DFT results

Task: estimate the DFT-PBEsol result for Hf2Li4Se5S [Pm, No. 6].
Answer: first-shell ⟨d⟩ at the Li site 2.916 angstrom